Mg$_3$MnO$_4$ [C2/m], neutral Mg-on-Mn antisite defect (Mg$_{\mathrm{Mn}}$), calculated in a cell of 32 atoms; DFT-PBEsol; total spin magnetic moment of the cell: 5 μ_B; largest atomic spin magnetic moment: 4.029 μ_B
ordered W$_{0.6}$Mo$_{0.4}$(001) [C2/m], 10.0 Å thick; PET-OMat-S (machine-learned potential); surface energy γ: 3.20 J m-2
LaCuO3 [R-3c]; MACE-MPA-0 (machine-learned potential); ΔE$_f$: -2.17 eV atom⁻¹
GaP [R$\bar{3}$m], Ge substitutional on Ga (Ge$_{\mathrm{Ga}}$), 1 out of 26; WC; theoretical widest gap in the density of states around E$_F$: 0.612 eV; theoretical energy gap between occupied and unoccupied states: 0.000 eV; vs experimental value: undoped GaP (zinc-blende, F-43m): band gap 2.3 eV (indirect)